Computed values

Task: estimate the PET-MAD-S 1.6 (machine-learned potential) result for the (100) surface of Ag2GaAl6 [C2/m] (8.5 Å film) (remark: doubtful).
Answer: surface energy 1.10 J/m²

Task: estimate the EAM (force field) result for the (311) surface of L12 Pt3Ag [Pm-3m] (5.9 Å film).
Answer: surface energy 2.14 J/m²

Task: estimate the r²SCAN result for InZr2 (001) [C2/m, No. 12] (6.9 Å slab).
Answer: surface energy 1.47 J/m²

Task: estimate the MACE-MPA-0 (machine-learned potential) result for Cu4GaPt (11-20) [P-3m1, No. 164] (6.2 Å slab).
Answer: surface energy 1.10 J/m²

Q: What does GAM give for Al2Ru3Ti (101) [P4/mmm, No. 123] (11.4 Å slab) (remark: doubtful: it includes the strain energy of another functional's geometry)?
A: The surface energy is 3.08 J/m².

Q: What does HSE06 give for In5Sn6 (110) [C2/m, No. 12] (5.4 Å slab) (remark: doubtful: it includes the strain energy of another functional's geometry)?
A: The surface energy is 0.31 J/m².

Q: What does PET-OMat-S (machine-learned potential) give for Fe2Ni2PdPt (101) [P4/mmm, No. 123] (10.2 Å slab)?
A: The surface energy is 2.00 J/m².

Task: estimate the PBEsol result for the (11-20) surface of BaTiF6 [R-3m] (11.1 Å film).
Answer: surface energy 0.20 J/m²

Q: What does HSEsol give for a (100)-oriented surface of uranium disilicide (USi2) [I4_1/amd, No. 141] (7.7 Å slab) (remark: doubtful: it includes the strain energy of another functional's geometry)?
A: The surface energy is 1.78 J/m².

Q: What does r²SCAN give for a (001)-oriented surface of potassium nitrite (KNO2) [P2_1/c, No. 14] (13.4 Å slab)?
A: The surface energy is 0.14 J/m².

Task: estimate the r²SCAN result for the (110) surface of Sc4GeTe4 [C2/m] (7.6 Å film).
Answer: surface energy 0.98 J/m²

Q: What does r²SCAN give for Mo5Ta2 (001) [I4/mmm, No. 139] (11.1 Å slab)?
A: The surface energy is 4.01 J/m².

Task: estimate the WC result for CuGaLaPd (11-20) [R3m, No. 160] (8.7 Å slab) (remark: doubtful: it includes the strain energy of another functional's geometry).
Answer: surface energy 1.21 J/m²

Q: What does LDA give for the (001) surface of NiHfAs2 [Pnma] (19.4 Å film) (remark: doubtful: it includes the strain energy of another functional's geometry)?
A: The surface energy is 1.61 J/m².

Task: estimate the r²SCAN result for Al2AsSb (010) [R-3m, No. 166] (5.7 Å slab).
Answer: surface energy 0.82 J/m²

Task: estimate the MACE-MPA-0 (machine-learned potential) result for the (110) surface of Ru3CoNiAl5 [P4mm] (4.2 Å film).
Answer: surface energy 2.09 J/m²